With HSE06 on r2SCAN geometries (VASP), we obtain for substitutional Zr on the Si site at the (3,1) single Shockley stacking fault on the (0001) plane in SiC [P6_3mc] (4H, Zhdanov notation read toward the Si face, charge state 0, relative to the same defect on the bulk cubic site) (remark: not checked against measurements) a segregation energy E_seg (negative if favorable) in locally cubic stacking, 0.9 Å from the fault center on the anion-face side of 0.233 eV, a site energy at 1.6 Å from the fault center toward the cation face (hexagonal stacking) of 0.216 eV and a site energy at 4.1 Å from the fault center toward the cation face (hexagonal stacking) of -0.011 eV.
Calculations on off-center O_Co in CoSi [P2_13] with PBEsol + defect scattering theory (remark: not checked against measurements; only the initial slope, as a whole at.% may add far less; may not be converged with the cell's size; it's magnetic in only some functionals) yield a dρ_0/dc (c → 0) of 1060 μΩ cm per at.%.
Calculations on an In atom (bonded to 6 O; 2.48 Å from the defect) at interstitial H (charge +1; as a hydroxyl; nearest metals Ga at 2.4 Å, In at 2.5 Å, In at 2.7 Å, In at 2.9 Å and In at 3.0 Å) in amorphous-phase InGaZnO4 with HSE06 on r2SCAN geometries (remark: such values missed their lab check, which had only other elements; a learned potential made the glass) yield a nuclear quadrupole interaction constant C_Q(¹¹⁵In) of 183 MHz.
Calculations on the band of the antisymmetric deformation of CH3 bonded to C (mixed with the scissor of CH2 bonded to C and N; 7 modes per cell) at the reacting site after the step Si-H* + Hf(NEtMe)4 → Si-Hf(NEtMe)3* + HNEtMe on H-terminated Si(111) (one H per surface Si atom) (in-plane cell area of 1.2 nm²) with DFT-PBEsol (remark: not checked against measurements; the product may have lower forms) yield an IR band intensity per simulation cell (electric field along the surface normal) of 1.8 km/mol.